Relaxed structures from a DFT study of C on Si's site near the interface of SiO2 on 4H-SiC(1-100)

They can include metastable forms and reference structures, such as a clean host or a free molecule. Learned potentials proposed many of the starting structures, and made any amorphous part.

A periodic cell (C161H8O138Si223, charge +1, net moment 1 μB), relaxed in HSE06:
530
Lattice="12.3112 10.0772 0 -12.3112 10.0772 0 -0.1149 0.7693 25.09" pbc="T T T"
Si -4.685 5.17 0.198
Si 4.529 5.279 0.18
C -4.543 7.074 0.215
C 7.767 7.074 0.209
C -7.697 7.194 0.163
C 4.614 7.194 0.162
H -9.267 10.031 0.188
H 3.045 10.029 0.192
Si -4.684 15.246 0.193
Si 4.532 15.357 0.182
C 1.496 17.264 0.249
Si 1.483 5.295 0.331
C 1.497 7.184 0.256
Si 1.485 15.374 0.327
Si -1.558 5.146 0.369
C -1.565 7.038 0.38
Si -1.557 15.225 0.361
C -1.566 17.118 0.369
Si 3.032 2.787 1.13
C -3.156 4.543 1.143
Si -9.246 7.763 1.137
Si -6.14 7.771 1.066
Si 3.065 7.762 1.142
Si 6.171 7.771 1.065
Si 3.033 12.864 1.131
C -3.155 14.62 1.137
C -6.233 14.655 1.06
C 6.079 14.655 1.064
Si -3.121 2.698 1.243
Si -0.011 2.651 1.175
C -0.006 4.537 1.192
C 3.04 4.679 1.196
Si -3.091 7.757 1.214
Si -0.025 7.76 1.197
Si 9.219 7.758 1.208
C -9.26 9.631 1.211
C -0.069 9.638 1.212
C 3.052 9.63 1.215
C -6.136 9.655 1.177
C -3.112 9.653 1.2
C 6.175 9.655 1.178
C 9.198 9.654 1.198
Si -0.009 12.726 1.172
Si -6.209 12.769 1.151
Si -3.12 12.774 1.24
Si 6.103 12.77 1.154
C -0.006 14.614 1.185
C 3.041 14.757 1.194
Si -0.026 17.839 1.189
C -0.07 19.717 1.209
C 1.536 2.088 2.042
Si -7.711 10.281 2.033
Si 4.6 10.281 2.036
C -7.755 12.18 2.013
C 1.537 12.164 2.041
C 4.556 12.179 2.016
C -1.563 2.081 2.087
Si -10.805 10.273 2.052
Si -4.64 10.267 2.103
Si -1.581 10.263 2.11
Si 1.507 10.271 2.055
Si 7.671 10.268 2.104
Si 10.729 10.264 2.108
C -4.672 12.164 2.079
C -1.561 12.158 2.083
C 7.639 12.163 2.083
Si -6.194 5.218 2.883
Si -3.125 5.212 2.926
Si 6.116 5.217 2.88
C -6.154 7.117 2.864
C 3.063 7.138 2.931
C 6.155 7.116 2.864
Si -3.125 15.289 2.921
C -0.019 17.179 2.949
C 3.064 17.216 2.924
Si -0.022 5.201 2.961
Si 3.052 5.251 2.958
C -3.095 7.107 2.963
C -0.017 7.101 2.957
Si -0.021 15.278 2.954
Si 3.054 15.329 2.955
C -3.097 17.185 2.958
Si -1.563 2.704 3.844
Si 1.52 2.707 3.823
C -4.661 4.594 3.811
C -1.578 4.591 3.827
C 4.593 4.601 3.813
Si -4.64 7.735 3.82
Si -1.555 7.731 3.847
Si 1.522 7.746 3.835
Si 7.67 7.735 3.817
Si -7.699 7.752 3.788
Si 4.611 7.752 3.792
C -10.804 9.635 3.829
C -7.708 9.641 3.813
C 1.509 9.634 3.834
C 4.603 9.64 3.818
Si -7.734 12.787 3.803
Si -4.653 12.783 3.835
Si -1.562 12.78 3.84
Si 1.522 12.783 3.821
Si 4.578 12.787 3.805
Si 7.658 12.784 3.839
C -4.661 14.671 3.807
C -1.577 14.668 3.82
C 1.52 14.673 3.846
C 4.593 14.677 3.813
Si -1.557 17.809 3.84
Si 1.523 17.825 3.823
C 1.519 4.597 3.852
C -4.636 9.623 3.858
C -1.567 9.62 3.865
C 7.675 9.623 3.859
C 10.742 9.62 3.864
Si -0.023 0.186 4.725
C -0.023 2.082 4.716
Si -9.255 10.262 4.702
Si -6.18 10.264 4.714
Si -3.101 10.258 4.74
Si -0.023 10.26 4.728
Si 3.056 10.261 4.707
Si 6.131 10.264 4.716
Si 9.21 10.259 4.739
C -9.26 12.158 4.705
C -6.193 12.158 4.696
C -3.104 12.155 4.721
C -0.021 12.157 4.714
C 3.052 12.156 4.707
C 6.118 12.157 4.7
C 9.206 12.156 4.726
Si -4.646 5.226 5.59
Si -1.569 5.225 5.603
Si 1.512 5.226 5.623
Si 4.594 5.226 5.587
C -7.703 7.123 5.576
C -4.636 7.117 5.597
C -1.557 7.114 5.62
C 1.521 7.12 5.621
C 4.605 7.123 5.582
C 7.672 7.116 5.595
Si -4.646 15.301 5.586
Si -1.566 15.301 5.594
Si 1.516 15.302 5.615
Si 4.597 15.304 5.587
C -1.558 17.191 5.613
C 1.524 17.197 5.604
Si -0.029 2.707 6.486
C -3.102 4.594 6.488
C -0.038 4.596 6.504
C 3.06 4.597 6.502
Si -9.242 7.741 6.48
Si -6.17 7.744 6.476
Si -3.097 7.742 6.494
Si -0.023 7.74 6.509
Si 3.069 7.741 6.493
Si 6.139 7.744 6.476
C -9.257 9.63 6.482
C -6.174 9.632 6.486
C -3.092 9.63 6.509
C -0.023 9.628 6.504
C 3.055 9.629 6.49
C 6.138 9.63 6.491
C 9.218 9.629 6.51
Si -9.262 12.782 6.473
Si -6.181 12.78 6.46
Si -3.095 12.78 6.49
Si -0.027 12.781 6.482
Si 3.049 12.781 6.474
Si 6.13 12.781 6.464
Si 9.214 12.783 6.495
C -6.185 14.668 6.468
C -3.1 14.67 6.479
C -0.034 14.67 6.494
C 3.061 14.672 6.498
C 6.127 14.667 6.471
Si -3.1 17.818 6.488
Si -0.016 17.818 6.489
C -0.024 19.707 6.5
C -7.716 12.155 7.33
C 4.596 12.153 7.335
C -1.557 2.087 7.4
C 1.503 2.079 7.358
Si -10.796 10.262 7.372
Si -7.716 10.259 7.356
Si -4.633 10.262 7.372
Si -1.554 10.264 7.396
Si 1.513 10.261 7.378
Si 4.596 10.26 7.359
Si 7.678 10.262 7.373
Si 10.757 10.267 7.393
C -4.641 12.156 7.354
C -1.554 12.162 7.393
C 1.504 12.154 7.359
C 7.669 12.154 7.362
C -6.157 7.115 8.247
Si -6.185 15.298 8.231
Si 6.131 15.3 8.236
Si -3.097 5.226 8.264
Si -0.046 5.223 8.285
Si 3.06 5.221 8.285
C -3.094 7.119 8.272
C -0.03 7.117 8.297
C 3.075 7.117 8.29
C 6.15 7.114 8.253
Si -3.092 15.3 8.253
Si -0.036 15.3 8.27
Si 3.064 15.299 8.281
C -3.096 17.195 8.269
C -0.015 17.192 8.264
C 3.076 17.192 8.267
Si 1.495 2.696 9.123
C -4.647 4.59 9.103
Si -7.678 7.729 9.143
Si 7.678 7.744 9.147
C -7.707 9.614 9.124
C -4.622 9.636 9.146
C 4.606 9.615 9.134
Si -7.711 12.781 9.08
Si -4.64 12.782 9.117
Si 1.494 12.773 9.124
Si 4.599 12.782 9.083
Si 7.671 12.781 9.126
C -4.646 14.672 9.087
C 1.498 14.663 9.146
Si -1.551 17.819 9.142
Si 1.529 17.817 9.141
Si -1.552 2.707 9.186
C -1.582 4.599 9.215
C 1.495 4.587 9.152
C 4.615 4.598 9.172
Si -4.628 7.748 9.152
Si -1.576 7.748 9.186
Si 1.52 7.741 9.161
Si 4.636 7.734 9.156
C -10.801 9.627 9.152
C -1.549 9.639 9.178
C 1.509 9.627 9.16
C 7.686 9.626 9.155
C 10.764 9.632 9.175
Si -1.549 12.786 9.176
C -1.572 14.675 9.197
C 4.618 14.669 9.172
C -9.252 12.122 9.909
C 3.059 12.122 9.913
Si -9.243 10.225 10.007
Si 3.063 10.227 10.009
Si -6.175 10.264 9.991
Si -3.088 10.279 10.045
Si 6.135 10.268 9.988
Si 9.226 10.259 10.043
C -6.193 12.147 9.957
C 6.117 12.143 9.968
C 9.201 12.14 10.031
C -3.105 12.169 10.019
C -0.006 2.094 10.101
Si -0.017 10.269 10.084
C -0.007 12.173 10.105
Si -0.011 20.346 10.075
Si -4.656 5.232 10.847
Si -4.659 15.298 10.825
Si 1.486 5.233 10.916
C -7.632 7.111 10.932
C -4.623 7.132 10.937
C 1.528 7.124 10.941
Si 1.492 15.311 10.91
C -1.549 17.213 10.916
C 1.538 17.2 10.918
Si 4.655 5.217 10.981
Si -1.592 5.252 11.017
C -1.597 7.148 10.993
C 4.698 7.12 10.973
C 7.688 7.125 10.962
Si -1.571 15.327 10.99
Si 4.658 15.293 10.981
Si -9.27 12.774 11.604
Si 3.038 12.778 11.606
C 3.039 4.588 11.741
Si -6.237 12.749 11.707
Si 6.077 12.744 11.72
C 3.041 14.663 11.739
C -3.189 4.555 11.788
Si 3.113 7.695 11.788
Si -6.125 7.809 11.832
Si -0.03 7.758 11.812
Si 6.214 7.849 11.835
C -9.23 9.566 11.793
C 3.079 9.567 11.796
C -6.164 9.685 11.76
C -3.085 9.701 11.832
C 6.144 9.686 11.778
Si -3.09 12.773 11.79
Si 9.218 12.756 11.796
C -6.094 14.626 11.833
C -3.183 14.671 11.782
Si -3.061 17.843 11.792
Si -0.008 17.833 11.782
Si 3.122 17.77 11.77
Si -0.004 2.75 11.91
C -0.042 4.645 11.921
Si -3.133 7.822 11.872
C -0.014 9.624 11.881
C 9.23 9.658 11.873
Si -0.006 12.83 11.916
C 6.22 14.613 11.862
C -0.04 14.726 11.921
C -0.012 19.696 11.868
C 1.618 2.044 12.643
Si -7.713 10.28 12.647
Si 4.576 10.293 12.65
C 1.619 12.128 12.648
C -7.791 12.172 12.587
C -4.69 12.214 12.627
C 4.518 12.17 12.592
C -1.565 2.083 12.698
Si -10.739 10.214 12.684
Si 1.568 10.223 12.689
Si -4.653 10.341 12.67
Si 7.659 10.299 12.653
C -1.568 12.169 12.708
C 7.616 12.169 12.664
Si -1.546 10.295 12.781
Si 10.787 10.294 12.777
O -3.608 4.931 13.143
O -3.618 15.144 13.111
O 3.299 6.918 13.238
O 3.283 17 13.224
O -0.086 7.095 13.31
O -0.05 17.183 13.283
Si 2.975 5.329 13.447
Si 2.987 15.412 13.441
O -3.056 17.53 13.407
O -5.918 7.509 13.46
O -3.337 7.57 13.501
Si 7.164 14.519 13.525
Si -5.155 14.562 13.481
Si 0.068 5.499 13.61
Si 0.081 15.592 13.609
H -1.626 2.462 13.726
O 6.508 7.713 13.673
H -1.631 12.555 13.735
O 2.114 2.516 13.926
O 2.121 12.603 13.93
O 7.327 12.9 13.884
O -4.92 12.968 13.853
H -7.677 9.832 14.053
H 4.642 9.828 14.053
Si -8.56 12.849 14.118
Si 3.756 12.86 14.124
O 1.55 5.254 14.183
O 7.562 9.628 14.231
O -10.621 9.701 14.217
O -4.694 9.735 14.182
O 1.742 9.718 14.217
O 1.561 15.317 14.18
O 3.969 4.394 14.331
Si -4.647 8.108 14.332
O -1.49 9.828 14.348
O 3.999 14.481 14.315
O 10.812 9.88 14.354
C 7.149 8.44 14.52
O -5.823 15.228 14.745
O -0.937 5.062 14.792
O -0.921 15.209 14.816
O -5.662 5.11 14.864
O -8.125 12.154 15.48
O 4.19 12.163 15.486
O 2.791 7.75 15.748
O 7.342 8.033 15.724
Si 1.763 9.013 15.668
Si 1.703 19.074 15.668
O 2.715 17.803 15.759
O -4.643 7.837 15.924
Si -1.124 9.444 15.882
Si -1.203 19.498 15.876
O 0.236 8.555 15.964
O 0.162 18.626 15.966
Si -6.243 15.222 16.303
O -1.335 3.061 16.426
Si -1.015 4.649 16.354
O -7.285 6.408 16.411
O 9.784 8.672 16.421
Si -0.959 14.819 16.387
Si 6.083 15.255 16.374
O 5.084 6.422 16.483
O -1.311 13.244 16.48
O -2.349 8.721 16.611
O -10.075 10.095 16.745
O 2.296 10.108 16.748
O -0.795 10.758 16.737
Si -8.369 7.519 16.817
Si 3.975 7.527 16.845
O 11.357 10.653 16.873
Si -8.144 12.908 16.913
Si 4.2 12.92 16.921
O -6.87 13.88 16.945
O 5.489 13.864 16.946
O -4.814 15.251 17.001
O 2.904 3.818 17.099
O 0.4 4.884 17.139
O -2.235 5.418 17.059
Si 8.36 8.454 17.114
O -7.733 9.02 17.052
O 4.627 9.023 17.093
O 2.964 13.939 17.111
O 0.475 15.046 17.137
O -2.14 15.619 17.14
Si -3.797 8.375 17.239
O -4.942 5.331 17.286
Si -0.685 2.017 17.478
Si -0.622 12.152 17.456
O 0.875 2.377 17.693
Si -8.753 10.142 17.699
Si 3.597 10.154 17.722
O 0.926 12.537 17.699
Si 1.479 3.878 17.839
Si 1.539 14.029 17.844
O 7.715 9.726 17.899
O -8.153 11.635 17.915
O 4.197 11.647 17.926
Si -3.565 15.628 17.902
Si -3.541 5.548 18.005
O -4.54 9.653 17.96
O -3.874 17.249 18.11
O 3.236 7.114 18.225
O 3.253 17.174 18.223
O -3.611 7.159 18.328
O -1.327 2.194 18.94
O -1.281 12.214 18.916
O -3.465 4.381 19.144
O -3.539 14.514 19.096
O -9.138 9.594 19.171
O 3.195 9.605 19.19
O 1.753 4.285 19.374
O 1.806 14.427 19.382
Si -4.32 10.232 19.495
Si 7.974 10.231 19.475
Si -8.992 8.021 19.555
Si 3.314 8.027 19.564
O -2.754 9.815 19.648
O 9.529 9.756 19.596
O -4.448 11.9 19.756
O 7.862 11.881 19.77
O -7.518 7.789 20.159
O 4.787 7.764 20.158
Si -3.799 13.378 20.273
Si 8.517 13.354 20.315
O -0.634 8.202 20.382
O 6.961 9.329 20.413
O -0.65 18.253 20.361
Si -1.081 2.192 20.542
O 2.054 7.644 20.463
O -5.334 9.348 20.458
Si -1.058 12.277 20.518
O 2.055 17.713 20.453
Si -1.689 19.46 20.735
Si -1.67 9.409 20.771
Si 1.172 4.344 20.881
Si 1.195 14.436 20.878
O 0.147 3.103 21.046
O 0.382 5.759 21.045
O 11.466 10.739 21.021
O -2.431 12.956 21.029
O 0.177 13.188 21.002
O -2.457 2.818 21.106
Si 0.592 7.367 21.081
Si -6.221 8.096 21.068
Si 6.083 8.086 21.06
O -0.832 10.769 21.07
O 0.384 15.837 21.06
Si 0.593 17.445 21.073
O -5.388 6.711 21.248
O 6.927 6.711 21.243
O -4.56 14.294 21.412
O 7.742 14.288 21.428
O 9.64 8.989 21.948
O 2.405 4.155 21.951
O -2.656 8.991 21.971
O 2.418 14.233 21.954
Si -4.534 5.671 22.168
Si -4.529 15.747 22.162
O -3.089 6.438 22.361
O -3.087 16.518 22.354
O -6.83 8.372 22.531
O 5.481 8.383 22.521
O 0.628 7.894 22.594
O 0.621 17.994 22.578
Si -2.947 7.897 23.087
O -9.376 8.982 23.136
O 2.934 8.979 23.138
Si -2.952 17.98 23.078
Si 2.73 4.513 23.499
Si 2.738 14.591 23.501
Si -7.839 8.943 23.628
Si 4.473 8.944 23.628
O -5.009 5.484 23.721
Si 1.407 8.794 23.664
O -11.549 10.31 23.702
O 0.762 10.301 23.704
O -5.006 15.56 23.714
Si 1.405 18.878 23.657
O 4.081 5.423 23.762
O -7.345 10.504 23.764
O 4.966 10.504 23.765
O 4.089 15.499 23.765
O 1.45 5.424 23.924
O -4.315 8.242 23.934
O 7.991 8.243 23.926
O -1.816 10.948 23.919
O -4.661 10.979 23.884
O 7.649 10.981 23.884
O 10.494 10.952 23.914
O 1.457 15.505 23.92
H -1.621 5.5 24.048
H -1.621 15.579 24.04
O -1.671 8.116 24.066
O -1.676 18.201 24.055
Si -0.329 1.042 24.584
O 2.854 3.269 24.575
Si -0.327 11.115 24.585
Si -6.135 11.198 24.575
Si 6.176 11.199 24.577
Si -3.239 11.284 24.625
Si 9.072 11.288 24.623
O 2.858 13.347 24.576
O -0.093 2.657 24.787
O -0.089 12.73 24.786
O -6.346 12.805 24.765
O 5.965 12.805 24.768
O -3.228 12.904 24.832
O 9.082 12.907 24.835
